First-principles data

Compound  Space group  System  Method  Remark  Defect formation energy [eV]
K2IrF6 (potassium hexafluoroiridate(IV))  P-3m1, trigonal  neutral H interstitial (H_i), supercell size: 27 atoms, reference: pure elements  DFT-PBEsol  -  -0.43
Al3Rh2Fe  P4/mmm, tetragonal  neutral Fe-on-Rh antisite defect (Fe_Rh), supercell size: 24 atoms, reference: pure elements  LAK  doubtful: it includes the strain energy of another functional's geometry  2.44
CdCa2I6  P-31m, trigonal  neutral vacancy on the I sublattice (V_I), supercell size: 27 atoms, reference: pure elements  r2SCAN+D3(BJ)  -  3.58
Pd3Sr2AsP2  Immm, orthorhombic  neutral vacancy on the Sr sublattice (V_Sr) (next to 4 As, 2 P and 8 Pd), supercell size: 32 atoms, reference: pure elements  r2SCAN+SOC  doubtful: it includes the strain energy of another functional's geometry  4.10
InAuSc  P-62m, hexagonal  neutral vacancy on the Sc sublattice (V_Sc), supercell size: 27 atoms, reference: pure elements  DFT-PBEsol  -  2.49
TaTiHf2N  P4/mmm, tetragonal  neutral Hf-on-Ta antisite defect (Hf_Ta), supercell size: 30 atoms, reference: pure elements  DFT-PBEsol  -  -0.06
Cu3Sr5  Fmmm, orthorhombic  neutral vacancy on the Cu sublattice (V_Cu) (9-fold site), 32-atom supercell, Cu-rich conditions  DFT-HSE06  doubtful: it includes the strain energy of another functional's geometry  0.53
Mg15Si  P-6m2  neutral Mg vacancy (site 5 of 5), 48-atom cell, Si-rich  OFR2  doubtful: it includes the strain energy of another functional's geometry  0.79
GaRuY  P-6m2, hexagonal  neutral Ga-on-Y antisite defect (Ga_Y), supercell size: 36 atoms, reference: pure elements  DFT-r2SCAN  -  1.94
TaPt  P4/nmm  neutral Ta vacancy, 32-atom cell, Pt-rich  r2SCAN+SOC  doubtful: it includes the strain energy of another functional's geometry  2.47
Cu4Sc2YMg  R-3m, rhombohedral  neutral B interstitial (B_i), supercell size: 32 atoms, reference: pure elements  DFT-HSE06  doubtful: it includes the strain energy of another functional's geometry  0.96
Zr6BiSb  Pm-3  neutral Bi-on-Sb antisite, 32-atom cell, from the pure elements  MACE-MPA-0 (machine-learned potential)  -  0.83
InPd14Zr  P4/mmm, tetragonal  neutral Zr-on-Pd antisite defect (Zr_Pd) (site 2 of 5), supercell size: 32 atoms, reference: pure elements  DFT-HSE06  doubtful: it includes the strain energy of another functional's geometry  -3.77
Hf3Ge  P1, triclinic  neutral vacancy on the Ge sublattice (V_Ge), 32-atom supercell, Ge-rich conditions  PET-MAD-S 1.6 (machine-learned potential)  -  3.59
In6N2P3As  Cm  neutral In vacancy (site 2 of 4), 36-atom cell, from the pure elements  DFT (LDA)  doubtful: it includes the strain energy of another functional's geometry  2.59
ordered Hg0.6Zn0.4Se0.4Te0.6  Cm, monoclinic  neutral vacancy on the Te sublattice (V_Te) (site 3 of 3), supercell size: 30 atoms, reference: pure elements  DFT-PBEsol  -  1.42
CuF3 (copper(III) fluoride)  P6322, hexagonal  neutral vacancy on the F sublattice (V_F), 24-atom supercell, Cu-rich conditions  MACE-MPA-0 (machine-learned potential)  -  -1.00
PdCoRh2Sc4  R-3m, rhombohedral  neutral Co-on-Pd antisite defect (Co_Pd), supercell size: 32 atoms, reference: pure elements  DFT-HSE06  doubtful: it includes the strain energy of another functional's geometry  -2.52
Co2La5Ge  Fmmm, orthorhombic  neutral Ge-on-Co antisite defect (Ge_Co), supercell size: 32 atoms, reference: pure elements  DFT-PBEsol  -  -1.68
Fr2AlSb2  C2/c  neutral Al-on-Sb antisite, 30-atom cell, from the pure elements  DFT-PBEsol  doubtful: it relaxed to a cell whose proportions differ from the given one's by over 8%  0.82
W3MoS5Te3  P3m1  neutral Mo-on-W antisite (site 2 of 3), 36-atom cell, from the pure elements  SevenNet-l3i5 (machine-learned potential)  doubtful: it includes the strain energy of another functional's geometry  -0.22
BiCa2SbO6  R3, rhombohedral  neutral Bi self-interstitial (Bi_i), supercell size: 40 atoms, reference: pure elements  MACE-MPA-0 (machine-learned potential)  -  3.86
Sn3Ge4C  P3m1  neutral Ge vacancy (site 3 of 4), 32-atom cell, from the pure elements  DFT (LDA)  doubtful: it includes the strain energy of another functional's geometry  1.83
PtIrW2  P4/mmm, tetragonal  neutral B interstitial (B_i), supercell size: 36 atoms, reference: pure elements  PET-OMat-S (machine-learned potential)  -  0.85